alpha-cristobalite SiO₂ (101) surface carrying 4.9 × 10¹⁴ single silanols/cm², band of the bend of OH bonded to Si (mixed with the Si-O stretch of OH bonded to Si; the higher in wavenumber of 2 such; 2 modes per cell) at the reacting site after the step Zn-O-H* + HfCl4 → Zn-O-HfCl3* + HCl (earlier: ZnMe2 binds at O-H and loses Me as CH4, then H2O replaces the grafted group's Me with OH, releasing CH4), cell covering 1.6 square nanometres
functional: rev-vdW-DF2
remark: such values missed their lab check in r2SCAN+rVV10; the product may have lower forms
harmonic wavenumber (intensity-weighted mean): 953 cm-1